We ran LAK with a full core hole on r²SCAN geometries on an O atom (neighbours Ga at 1.86 Å (which has 4 O), Zn at 1.95 Å (4 O), Ga at 2.12 Å (5 O), Zn at 2.15 Å (4 O)) in amorphous Ga-Zn oxide (Ga:Zn = 1:2) (defect-free, quenched sample 1, 1 eV broadening, energy scale calibrated to ZnO's measured peak) (remark: not checked against measurements; a learned potential made the glass) and found that its O K-edge XANES peak height (absolute cross section, peak 1 of 2) is 1.23 Mb and its O K-edge absorption cross section at the 2nd of 2 peaks is 0.53 Mb. When an O atom (neighbours Ga at 1.81 Å (which has 4 O), Zn at 2.11 Å (4 O), In at 2.24 Å (4 O), In at 2.49 Å (5 O); 2.14 Å from the defect) at an O vacancy (charge +2; the missing O was bonded to 2 In and 1 Ga; nearest metals In at 2.2 Å, Ga at 2.3 Å, In at 2.4 Å, In at 3.3 Å and Ga at 3.6 Å) in InGaZnO₄ (amorphous, low density, 5.53 g/cm³) (broadening = 1 eV, energy calibrated to expt. ZnO peak) is calculated with r²SCAN with a full core hole (remark: not checked against measurements; a learned potential made the glass), the O K-edge XANES peak height (absolute cross section, peak 1 of 5) is 1.11 Mb, the O K-edge absorption cross section at the 2nd of 5 peaks is 1.06 Mb, the O K-edge XANES peak cross-section (peak 3 of 5) is 0.68 Mb, the absolute height of the 4th of 5 oxygen K-edge XAS peaks is 0.40 Mb and the absolute height of the 5th of 5 oxygen K-edge XAS peaks is 0.43 Mb. When the mean spectrum of 8 random O atoms in a-InGaO (In:Ga = 3:1) (undefected host, quenched structure no. 5, broadening width 1 eV, energies corrected to reproduce the experimental peak in ZnO) is calculated with LAK with a full core hole on r²SCAN geometries (remark: not checked against measurements; a learned potential made the glass), the O K-edge XANES peak height (absolute cross section, peak 1 of 2) is 1.00 Mb and the O K-edge absorption cross section at the 2nd of 2 peaks is 0.69 Mb. We ran LAK with a full core hole on r²SCAN geometries on an O atom (neighbours Ga at 1.84 Å (which has 4 O), Zn at 2.01 Å (4 O), In at 2.11 Å (6 O), In at 2.59 Å (7 O)) in amorphous oxide with a metal composition of In:Ga:Zn = 1:2:1 (undefected host, quenched structure no. 7, broadening width 1 eV, energies corrected to reproduce the experimental peak in ZnO) (remark: not checked against measurements; a learned potential made the glass) and found that its O K-edge XANES peak height (absolute cross section, peak 1 of 2) is 1.15 Mb and its O K-edge absorption cross section at the 2nd of 2 peaks is 0.93 Mb. When an O atom (neighbours Ga at 1.97 Å (which has 5 O), Ga at 2.02 Å (5 O), In at 2.29 Å (6 O), In at 2.31 Å (6 O)) in amorphous oxide with a metal composition of In:Ga:Zn = 2:3:1 (quenched structure 2 without defects, reorganized into a lower-energy form, spectrum broadened by 1 eV, energy scale aligned using the measured ZnO peak) is calculated with LAK with a full core hole on r²SCAN geometries (remark: not checked against measurements; a learned potential made the glass), the O K-edge XANES peak height (absolute cross section, peak 1 of 3) is 1.55 Mb, the O K-edge absorption cross section at the 2nd of 3 peaks is 0.73 Mb and the O K-edge XANES peak cross-section (peak 3 of 3) is 0.53 Mb. When an O atom (neighbours In at 2.10 Å (which has 5 O), In at 2.11 Å (3 O), In at 2.29 Å (6 O); 2.41 Å from the defect) at an O vacancy (charge 0; the missing O was bonded to 4 In; nearest metals In at 1.7 Å, In at 2.4 Å, In at 2.5 Å, In at 2.8 Å and Zn at 3.7 Å) in a-InZnO (In:Zn = 2:1) (broadening = 1 eV, energy calibrated to expt. ZnO peak) is calculated with r²SCAN with a full core hole (remark: not checked against measurements; a learned potential made the glass; includes a lasting rearrangement of the glass), the O K-edge XANES peak height (absolute cross section, peak 1 of 4) is 0.34 Mb, the O K-edge absorption cross section at the 2nd of 4 peaks is 0.81 Mb, the O K-edge XANES peak cross-section (peak 3 of 4) is 0.79 Mb and the absolute height of the 4th of 4 oxygen K-edge XAS peaks is 0.36 Mb. We ran r²SCAN with half a core hole on an O atom (neighbours Ga at 1.84 Å (which has 4 O), Ga at 1.98 Å (3 O), In at 2.22 Å (6 O); 3.14 Å from the defect) at an O vacancy (charge 0; the missing O was bonded to 1 In and 2 Ga; nearest metals In at 1.8 Å, Ga at 1.8 Å, Ga at 3.0 Å, Ga at 3.1 Å and Ga at 3.5 Å) in a-InGaO (In:Ga = 1:5) (broadening = 1 eV, energy calibrated to expt. ZnO peak) (remark: not checked against measurements; a learned potential made the glass) and found that its O K-edge XANES peak height (absolute cross section, peak 1 of 3) is 1.20 Mb, its O K-edge absorption cross section at the 2nd of 3 peaks is 0.95 Mb and its O K-edge XANES peak cross-section (peak 3 of 3) is 0.52 Mb. We ran r²SCAN with half a core hole on an O atom (neighbours In at 2.06 Å (which has 6 O), In at 2.12 Å (5 O), In at 2.13 Å (6 O), In at 2.18 Å (6 O)) in amorphous oxide with a metal composition of In:Ga:Zn = 3:2:1 (undefected host, quenched structure no. 1, broadening width 1 eV, energies corrected to reproduce the experimental peak in ZnO) (remark: not checked against measurements; a learned potential made the glass) and found that its O K-edge XANES peak height (absolute cross section, peak 1 of 3) is 0.57 Mb, its O K-edge absorption cross section at the 2nd of 3 peaks is 1.16 Mb and its O K-edge XANES peak cross-section (peak 3 of 3) is 1.19 Mb. When an O atom (of a hydroxyl; neighbours Zn at 2.01 Å (which has 4 O), Zn at 2.05 Å (4 O), Zn at 2.16 Å (4 O); H at 1.002 Å; 1.0 Å from the defect) at interstitial H (charge +1; as a hydroxyl; nearest metals Zn at 2.3 Å, Zn at 2.3 Å, Zn at 2.4 Å, Zn at 2.6 Å and Zn at 2.9 Å) in a-GaZnO (Ga:Zn = 1:5) (broadening = 1 eV, energy calibrated to expt. ZnO peak) is calculated with LAK with a full core hole on r²SCAN geometries (remark: not checked against measurements; a learned potential made the glass), the O K-edge XANES peak height (absolute cross section, peak 1 of 3) is 1.05 Mb, the O K-edge absorption cross section at the 2nd of 3 peaks is 1.48 Mb and the O K-edge XANES peak cross-section (peak 3 of 3) is 0.35 Mb. We ran r²SCAN with half a core hole on an O atom (of a hydroxyl; neighbours In at 2.21 Å (which has 6 O), In at 2.24 Å (5 O), In at 2.37 Å (6 O); H at 0.992 Å; 0.99 Å from the defect) at interstitial H (charge +1; as a hydroxyl; nearest metals Ga at 2.5 Å, In at 2.6 Å, In at 2.6 Å, In at 2.9 Å and In at 3.1 Å) in amorphous oxide with a metal composition of In:Ga:Zn = 5:1:3 (broadening = 1 eV, energy calibrated to expt. ZnO peak) (remark: not checked against measurements; a learned potential made the glass) and found that its O K-edge XANES peak height (absolute cross section, peak 1 of 3) is 0.94 Mb, its O K-edge absorption cross section at the 2nd of 3 peaks is 1.32 Mb and its O K-edge XANES peak cross-section (peak 3 of 3) is 0.49 Mb. We ran r²SCAN with half a core hole on an O atom (neighbours Ga at 1.91 Å (which has 4 O), Zn at 1.97 Å (3 O), Zn at 2.15 Å (4 O), In at 2.16 Å (5 O)) in amorphous oxide with a metal composition of In:Ga:Zn = 1:3:2 (undefected host, quenched structure no. 8, broadening width 1 eV, energies corrected to reproduce the experimental peak in ZnO) (remark: not checked against measurements; a learned potential made the glass) and found that its O K-edge XANES peak height (absolute cross section, peak 1 of 2) is 1.07 Mb and its O K-edge absorption cross section at the 2nd of 2 peaks is 0.96 Mb. When an O atom (neighbours Zn at 1.88 Å (which has 3 O), Zn at 1.99 Å (4 O), In at 2.25 Å (6 O), In at 2.53 Å (5 O); 2.4 Å from the defect) at an O vacancy (charge +2; the missing O was bonded to 1 Ga and 3 Zn; nearest metals Zn at 2.1 Å, Zn at 2.3 Å, Ga at 2.9 Å, Zn at 2.9 Å and Zn at 3.4 Å) in amorphous oxide with a metal composition of In:Ga:Zn = 1:1:2 (broadening = 1 eV, energy calibrated to expt. ZnO peak) is calculated with r²SCAN with a full core hole (remark: not checked against measurements; a learned potential made the glass), the O K-edge XANES peak height (absolute cross section, peak 1 of 3) is 1.31 Mb, the O K-edge absorption cross section at the 2nd of 3 peaks is 0.80 Mb and the O K-edge XANES peak cross-section (peak 3 of 3) is 0.42 Mb. When an O atom (neighbours Zn at 1.93 Å (which has 4 O), Ga at 1.95 Å (4 O), Zn at 2.07 Å (4 O), Zn at 2.16 Å (4 O)) in a-GaZnO (Ga:Zn = 1:1) (undefected host, quenched structure no. 8, broadening width 1 eV, energies corrected to reproduce the experimental peak in ZnO) is calculated with LAK with a full core hole on r²SCAN geometries (remark: not checked against measurements; a learned potential made the glass), the O K-edge peak absorption cross section (single peak) is 1.39 Mb. When an O atom (neighbours Zn at 2.00 Å (which has 4 O), In at 2.14 Å (5 O), In at 2.19 Å (5 O), In at 2.23 Å (7 O)) in a-InZnO (In:Zn = 5:1) (undefected host, quenched structure no. 3, broadening width 1 eV, energies corrected to reproduce the experimental peak in ZnO) is calculated with r²SCAN with a full core hole (remark: not checked against measurements; a learned potential made the glass), the O K-edge XANES peak height (absolute cross section, peak 1 of 4) is 1.08 Mb, the O K-edge absorption cross section at the 2nd of 4 peaks is 0.69 Mb, the O K-edge XANES peak cross-section (peak 3 of 4) is 0.82 Mb and the absolute height of the 4th of 4 oxygen K-edge XAS peaks is 0.42 Mb. We ran r²SCAN with a full core hole on an O atom (neighbours In at 2.13 Å (which has 6 O), In at 2.14 Å (5 O), In at 2.16 Å (6 O)) in a-InGaO (In:Ga = 1:1) (undefected host, quenched structure no. 5, broadening width 1 eV, energies corrected to reproduce the experimental peak in ZnO) (remark: not checked against measurements; a learned potential made the glass) and found that its O K-edge XANES peak height (absolute cross section, peak 1 of 3) is 1.22 Mb, its O K-edge absorption cross section at the 2nd of 3 peaks is 0.88 Mb and its O K-edge XANES peak cross-section (peak 3 of 3) is 0.69 Mb. When an O atom (neighbours Ga at 1.94 Å (which has 5 O), In at 2.06 Å (5 O), In at 2.11 Å (6 O)) in amorphous oxide with a metal composition of In:Ga:Zn = 10:1:1 (quenched structure 4 without defects, reorganized into a lower-energy form, spectrum broadened by 1 eV, energy scale aligned using the measured ZnO peak) is calculated with r²SCAN with a full core hole (remark: not checked against measurements; a learned potential made the glass), the O K-edge XANES peak height (absolute cross section, peak 1 of 2) is 1.01 Mb and the O K-edge absorption cross section at the 2nd of 2 peaks is 0.70 Mb. We ran r²SCAN with a full core hole on the mean spectrum of 48 random O atoms in amorphous oxide with a metal composition of In:Ga:Zn = 4:2:3 (defect-free model, absolute energies fixed by the experimental peak of ZnO, 1 eV broadening applied) (remark: not checked against measurements; a learned potential made the glass) and found that its O K-edge peak absorption cross section (single peak) is 0.89 Mb. We ran r²SCAN with half a core hole on an O atom (neighbours Ga at 1.83 Å (which has 4 O), Ga at 1.89 Å (4 O), Ga at 1.92 Å (4 O); 2.22 Å from the defect) at an O vacancy (charge +2; the missing O was bonded to 3 Ga; nearest metals Ga at 2.0 Å, Ga at 2.1 Å, Ga at 2.2 Å, Ga at 2.9 Å and Ga at 3.5 Å) in amorphous oxide with a metal composition of In:Ga:Zn = 1:4:1 (broadening = 1 eV, energy calibrated to expt. ZnO peak) (remark: not checked against measurements; a learned potential made the glass; includes a lasting rearrangement of the glass) and found that its O K-edge XANES peak height (absolute cross section, peak 1 of 3) is 1.28 Mb, its O K-edge absorption cross section at the 2nd of 3 peaks is 0.96 Mb and its O K-edge XANES peak cross-section (peak 3 of 3) is 0.62 Mb. We ran LAK with a full core hole on r²SCAN geometries on an O atom (neighbours In at 2.04 Å (which has 4 O), In at 2.14 Å (6 O), In at 2.22 Å (6 O)) in a-InGaO (In:Ga = 2:1) (quenched structure 6 without defects, reorganized into a lower-energy form, spectrum broadened by 1 eV, energy scale aligned using the measured ZnO peak) (remark: not checked against measurements; a learned potential made the glass) and found that its O K-edge XANES peak height (absolute cross section, peak 1 of 3) is 0.98 Mb, its O K-edge absorption cross section at the 2nd of 3 peaks is 0.71 Mb and its O K-edge XANES peak cross-section (peak 3 of 3) is 0.42 Mb. We ran LAK with a full core hole on r²SCAN geometries on an O atom (neighbours Ga at 1.82 Å (which has 4 O), Zn at 1.97 Å (4 O), In at 2.19 Å (5 O)) in amorphous oxide with a metal composition of In:Ga:Zn = 2:1:3 (undefected host, quenched structure no. 4, broadening width 1 eV, energies corrected to reproduce the experimental peak in ZnO) (remark: not checked against measurements; a learned potential made the glass) and found that its O K-edge XANES peak height (absolute cross section, peak 1 of 4) is 0.90 Mb, its O K-edge absorption cross section at the 2nd of 4 peaks is 0.70 Mb, its O K-edge XANES peak cross-section (peak 3 of 4) is 0.37 Mb and its absolute height of the 4th of 4 oxygen K-edge XAS peaks is 0.37 Mb. When an O atom (neighbours Ga at 1.86 Å (which has 4 O), Ga at 1.86 Å (4 O), Ga at 1.93 Å (4 O)) in amorphous Ga2O3 (defect-free, quenched sample 6, 1 eV broadening, energy scale calibrated to ZnO's measured peak) is calculated with r²SCAN with half a core hole (remark: not checked against measurements; a learned potential made the glass), the O K-edge XANES peak height (absolute cross section, peak 1 of 2) is 1.09 Mb and the O K-edge absorption cross section at the 2nd of 2 peaks is 1.49 Mb. When an O atom (neighbours Ga at 1.95 Å (which has 5 O), In at 2.10 Å (6 O), In at 2.11 Å (6 O); 3.62 Å from the defect) at an O vacancy (charge 0; the missing O was bonded to 2 In and 1 Ga; nearest metals Ga at 1.6 Å, In at 1.9 Å, In at 2.4 Å, Ga at 3.0 Å and Ga at 3.4 Å) in a-InGaO (In:Ga = 1:2) (broadening = 1 eV, energy calibrated to expt. ZnO peak) is calculated with r²SCAN with a full core hole (remark: not checked against measurements; a learned potential made the glass), the O K-edge XANES peak height (absolute cross section, peak 1 of 4) is 0.92 Mb, the O K-edge absorption cross section at the 2nd of 4 peaks is 0.97 Mb, the O K-edge XANES peak cross-section (peak 3 of 4) is 0.67 Mb and the absolute height of the 4th of 4 oxygen K-edge XAS peaks is 0.35 Mb. We ran LAK with a full core hole on r²SCAN geometries on an O atom (neighbours Ga at 1.85 Å (which has 4 O), Zn at 1.89 Å (4 O), Zn at 1.92 Å (4 O)) in amorphous oxide with a metal composition of In:Ga:Zn = 1:1:4 (undefected host, quenched structure no. 5, broadening width 1 eV, energies corrected to reproduce the experimental peak in ZnO) (remark: not checked against measurements; a learned potential made the glass) and found that its O K-edge XANES peak height (absolute cross section, peak 1 of 3) is 1.10 Mb, its O K-edge absorption cross section at the 2nd of 3 peaks is 0.43 Mb and its O K-edge XANES peak cross-section (peak 3 of 3) is 0.46 Mb. When an O atom (neighbours Zn at 1.95 Å (which has 4 O), Ga at 2.02 Å (4 O), Zn at 2.05 Å (4 O), Zn at 2.12 Å (4 O); 3.97 Å from the defect) at an O vacancy (charge +2; the missing O was bonded to 3 Ga; nearest metals Ga at 2.5 Å, Ga at 3.3 Å, Zn at 3.3 Å, Zn at 3.4 Å and Ga at 3.5 Å) in a-GaZnO (Ga:Zn = 2:1) (broadening = 1 eV, energy calibrated to expt. ZnO peak) is calculated with LAK with a full core hole on r²SCAN geometries (remark: not checked against measurements; a learned potential made the glass; includes a lasting rearrangement of the glass), the O K-edge XANES peak height (absolute cross section, peak 1 of 3) is 1.54 Mb, the O K-edge absorption cross section at the 2nd of 3 peaks is 0.51 Mb and the O K-edge XANES peak cross-section (peak 3 of 3) is 0.46 Mb.